Calculated properties

Within transition-state theory on ωB97M-V//r²SCAN+rVV10, the reaction Si3H8(g) + H* → SiH3* + Si2H6(g) (exchange with a surface group; the two bonds swap partners) at a surface Ge atom on (111) face of germanium capped with hydrogen atoms (1.25 nm² surface cell) (remark: not checked against measurements) is found to have a log10 of the reaction rate per free site in s⁻¹ from the gas at 1 Torr and 300 °C of -16.9, a log10 of the reaction rate per free site in s⁻¹ from the gas at 1 Torr and 400 °C of -14.1, a log10 of the reaction rate per free site in s⁻¹ from the gas at 1 Torr and 500 °C of -12.0, a log10 of the rate constant in s⁻¹ from the adsorbed state at 300 °C of -8.6, a log10 of the rate constant in s⁻¹ from the adsorbed state at 400 °C of -5.5 and a log10 of the rate constant in s⁻¹ from the adsorbed state at 500 °C of -3.1. the gas-phase dissociation GeH3(OtBu) → GeH2(OtBu) + H was studied in r²SCAN-D4//ωB97X-D3(BJ) (remark: not checked against measurements), where its bond strength (BDE, 0 K) equals 3.34 eV. Within harmonic transition-state theory on rev-vdW-DF2, the reaction Ni(tmeda)Cl2* → NiCl2* + tmeda* on Si-terminated NiSi2(111) (tmeda: tetramethylethylenediamine) (remark: this method missed its lab check on barriers; the path may rise further; a lower path, on which other bonds change too, may exist; it probably has a faster way to split; only an estimate, as no saddle converged) is found to have a log10 of the forward rate coefficient in s⁻¹ at 200 °C of 4.2, a log10 of the forward rate coefficient in s⁻¹ at 300 °C of 5.5, a log10 of the forward rate coefficient in s⁻¹ at 400 °C of 6.5, a log10 of the reverse rate coefficient in s⁻¹ per surface site at 300 °C, for unit coverages of the reacting species of -3.6 and a reactive sticking coefficient at 300 °C (log10) of 0.0. An O atom (bonded to 2 Ga and 1 Zn; 3.26 Å from the defect) at an O vacancy holding one H (charge +1; as H on metal; the missing O was bonded to 3 Ga; nearest metals Ga at 1.8 Å, Ga at 2.0 Å, Ga at 2.3 Å, Zn at 3.2 Å and Ga at 3.3 Å) in non-crystalline Ga-Zn oxide of metal composition Ga:Zn = 2:1 was studied in HSE06 on r²SCAN geometries (remark: such values missed their lab check; a learned potential made the glass), where its ¹⁷O NMR quadrupolar coupling parameter C_Q equals 6.33 MHz. Within LAK ΔSCF on r²SCAN geometries, a Ga atom (with a share of the trapped electrons; neighbours O at 1.82, 1.87 and 1.99 Å; nearest metal Zn at 2.62 Å; 1.5 Å from the defect) at an O vacancy holding one H (charge -1; as H on metal; the missing O was bonded to 1 Ga and 3 Zn; nearest metals Ga at 1.5 Å, Zn at 1.7 Å, Zn at 1.8 Å, Zn at 2.0 Å and Ga at 3.3 Å) in non-crystalline Ga-Zn oxide of metal composition Ga:Zn = 1:1 (remark: not checked against measurements; a learned potential made the glass; metals trap two of the electrons, and in HSE06 such forms are almost never as stable as charge +1; without the cell's charged background, about 0.2 eV higher per unit of positive charge) is found to have a ΔBE(Ga 2p) relative to the Ga mean in the defect-free film of -0.53 eV. Within r²SCAN+rVV10, the removal of one surface atom as SiF4(g) on β-Si3N4(0001) (initially 6.0 F/nm² + 6.0 NH/nm²) after 1.3 (N → 3 F) exchanges per nm² (1.50 nm² surface cell) (remark: not checked against measurements; a rebuilt layer, which a real surface needn't reach; an upper bound) is found to have an energy required for removal at the least strongly held site found, any ligands being taken from the surface of 3.90 eV. An O atom (bonded to C, and to Ga of the surface) of intact adsorbed CO2 on amorphous InGaZnO4 with a surface OH density of 6.9 nm⁻² (coverage = 0.86/nm2) was studied in r²SCAN ΔSCF on r²SCAN+rVV10 geometries (remark: its lab check passed, but had no case like this; one small patch, and a learned potential made the glass; the surface is metastable, as it has a lower form; at best metastable, as a reacted form is lower; a bond of the surface opens), where its O 1s BE (vs. E_vac of the adsorbate-free surface, one-point calibration to experiment) equals 536.75 eV, its O 1s CLS relative to the substrate component equals 2.20 eV, its initial-state contribution to the O 1s core-level shift relative to the substrate peak equals 0.72 eV and its core-hole screening contribution to the O 1s BE shift relative to the substrate signal equals 1.48 eV. Within transition-state theory on optB88-vdW//r²SCAN+rVV10, the reaction [C2H3O2]* + Ru(EtCp)2 → EtCp* + [C2H3O2]Ru(EtCp)* (Ru(EtCp)2 = bis(ethylcyclopentadienyl)ruthenium) at a full inhibitor layer of acetic acid (bound by AcOH + OH* → C2H3O2* + H2O; 6.7 per nm²), less one molecule per cell, on OH-terminated amorphous HfO2 (6.7 OH nm⁻²) (supercell area 1.19 nm², p_gas = 10 Pa) (remark: not checked against measurements; from a constrained structure, not a true saddle; one patch of a glass that a learned potential made; with estimated vibrations) is found to have a lg(k/s⁻¹) for the reaction starting from the adsorbed state, 250 °C of -29.5. Within r²SCAN, tetragonal (P42/nmc) ZrO2 with Co on 9.38% of the cation sites and compensating vacancies on 4.69% of the O sites (stress-free, one quasi-random Zr29Co3O61 cell) (remark: not checked against measurements; the tetragonal cell is distorted, and is tetragonal only on average) is found to have an average high-frequency dielectric constant ε∞ of 5.03. Na3Cu4S4 [Pbam, #55] (at the r2SCAN equilibrium geometry, lattice constants ordered c < a < b) was studied in GGA-PBEsol, where its ρ₀λ product along a (constant mean free path approximation) equals 813 ×10⁻¹⁶ Ω m², its ρ₀λ product along b (constant mean free path approximation) equals 835 ×10⁻¹⁶ Ω m², its ρ₀λ product along c (constant mean free path approximation) equals 13.9 ×10⁻¹⁶ Ω m² and its ρ0λ from the directionally averaged conductivity in the constant-mean-free-path approximation equals 40.4 ×10⁻¹⁶ Ω m². Within DD-PBE0 on HSE06 geometries, a substitutional Pt atom in Si (silicon) (charge -1, spin 1/2, about C1 symmetry, nucleus: Pt with 4 Si at 2.31 to 2.34 Å, part of the defect and with the most spin) (remark: not the lowest state that a search found; the ground state is unsure) is found to have a ∫(ρ↑ − ρ↓) dV over the atom's Voronoi cell of 0.212 electrons. An ordered monolayer of the thiol C10H5F17S (R-SH → RS* + ½ H2, R = 1H,1H,2H,2H-perfluorodecyl) on pristine (100) face of TiN (coverage 3.74 molecules nm⁻², 2 per surface cell) was studied in rev-vdW-DF2 (remark: this kind of calculation missed its lab check; such changes were mostly too negative), where its work function shift relative to the uncoated surface equals 2.48 eV. the reaction Al(Me-amd)(CH3)2* → Al(Me-amd)(CH3)* + CH3* on Co(0001) (Me-amd: N,N'-dimethylacetamidinate) was studied in RPBE//rev-vdW-DF2 (remark: this method puts whole depositions too far uphill), where its ΔrE for separately adsorbed species equals -0.37 eV. Within r²SCAN+rVV10, acetic acid adsorbed on 4H-SiC(0001), with one H on each top Si atom (1.02 intact molecules per nm²) is found to have a minimum nonbonded O(ads)···H(surf) distance of 2.76 Å, a largest change in C-H bond length on adsorption of 0.006 Å, a largest change in C-O bond length on adsorption of 0.002 Å and a largest change in O-H bond length on adsorption of 0.001 Å. (O2)_i in a-InZnO (In:Zn = 2:1) was studied in HSE (remark: a learned potential made the glass; not checked against measurements, and a related check on crystals missed), where its standard deviation over sites beside voids of the effective correlation energy U equals 0.48 eV. Within ωB97M-V//ωB97X-D3(BJ), gaseous guan⁺ (rearranged, cation of: the neutral radical of the N,N'-diisopropyl-2-dimethylamidoguanidinato ligand) is found to have a multiplicity of the electronic ground state of 1. The reaction O-H* + HfCp2Cl2 → O-Hf(C5H5)2Cl* + HCl (HfCp2Cl2 = dichlorobis(cyclopentadienyl)hafnium) on amorphous TiO2 with 4.1 OH per nm² (1.46 nm² cell) was studied in r²SCAN+rVV10 (remark: this method missed its lab check on barriers; a lower path may exist; one patch of a glass that a learned potential made; the saddle covers only part of the step), where its energy barrier with respect to the adsorbed state equals 0.68 eV and its transition-state energy referenced to the reactants at infinite separation equals -0.74 eV. gaseous ReO2Cl3⁺ (doublet, cation of: trichlorodioxorhenium) was studied in ωB97X-D3(BJ), where its centre-to-ligand Re–O distance equals 1.655 Å, its minimum center–ligand bond length r(Re–Cl) equals 2.201 Å, its longest Re–Cl distance from the central atom to a ligand equals 2.382 Å, its min ∠Cl-Re-Cl equals 64 degrees, its θ_max(Cl–Re–Cl) equals 148 degrees and its smallest Cl–Re–O bond angle equals 96 degrees. an isolated system of one neutral lithium atom and one neutral magnesium atom (most stable electronic state found, E = 0 for the dissociated atoms) was studied in scalar-relativistic CCSD(T) (remark: not checked against measurements), where its V(r = 0.25 Å) equals 587.4 eV, its V(r = 0.3 Å) equals 413.3 eV, its V(r = 0.35 Å) equals 309.4 eV, its V(r = 0.4 Å) equals 239.7 eV, its V(r = 0.45 Å) equals 185.9 eV and its V(r = 0.5 Å) equals 143.5 eV. Within LDA on r²SCAN+rVV10 geometries, Y in place of Al at the 180° domain wall on (21-30) in wurtzite AlN (an IDB* with a kink every 2½ cells, whose step moves those kinks, at +4% biaxial strain across the polar axis, charge 0, one defect per 83 Å² of wall) (remark: not checked against measurements) is found to have a domain-wall binding energy of the defect (positive = bound) of 0.198 eV and a magnitude of the energy change of the defect from one domain to the other of 0.001 eV. Within HSE, H on N's site in YAl3N4 [Cm] (an ordered alloy, on the 2a site with 2 Al + 2 Y neighbours at a mean 1.99 Å) is found to have an emission bandwidth at room temperature for hole capture by a center of charge +1 of 0.64 eV. gaseous TaO2Br (name: bromodioxotantalum) was studied in ωB97X-D3(BJ), where its vibrational wavenumber in the harmonic approximation (mode 1 out of 6, lowest first) equals 129 1/cm, its vibrational wavenumber in the harmonic approximation (mode 2 out of 6, lowest first) equals 155 1/cm, its vibrational wavenumber in the harmonic approximation (mode 3 out of 6, lowest first) equals 266 1/cm, its vibrational wavenumber in the harmonic approximation (mode 4 out of 6, lowest first) equals 353 1/cm, its vibrational wavenumber in the harmonic approximation (mode 5 out of 6, lowest first) equals 969 1/cm and its vibrational wavenumber in the harmonic approximation (mode 6 out of 6, lowest first) equals 1033 1/cm. gaseous Rh(C5Me5) (name: (pentamethylcyclopentadienyl)rhodium) was studied in binary-encounter-Bethe (BEB) theory on Hartree-Fock orbitals with an ωB97M-V threshold (remark: not checked against measurements; Hartree-Fock's electronic state may differ from DFT's), where its peak electron-impact total ionization cross section (TICS) equals 31.3 Å² and its electron ionization (EI) cross-section peak energy equals 72 eV. The reaction AlMe2(OiPr) → AlMe(OiPr)* + Me* (AlMe2(OiPr) = isopropoxodimethylaluminium) at a full inhibitor layer of acetic acid (bound by AcOH → C2H3O2* + ½ H2; 6.7 per nm²), less one molecule per cell, on bare Cu(111) (1.48 nm² cell, gas at 10 Pa) was studied in transition-state theory on optB88-vdW//r²SCAN+rVV10 (remark: not checked against measurements; an unconfirmed saddle; the inhibitors move aside, over an unknown barrier; with estimated vibrations), where its log10 of the net rate per site in s⁻¹ at 150 °C, for this reaction in the absence of competing ones equals -0.9, its log10 of the net rate per site in s⁻¹ at 250 °C, for this reaction in the absence of competing ones equals -0.8 and its log10 of the net rate per site in s⁻¹ at 350 °C, for this reaction in the absence of competing ones equals -0.9.